DFT results

A free-standing 2D crystal of Sn$_4$S$_5$Te$_2$Se was studied in DFT-PBEsol (remark: doubtful), where its work function equals 5.14 eV. Within DFT-PBE, PdNiGe$_2$ (010) (#11) (5.3-Å-thick slab) is found to have a mean distance to the nearest neighbour of 2.371 Å, a distance between the film's outermost nuclei of 3.481 Å and a shortest distance between two atoms of 2.307 Å.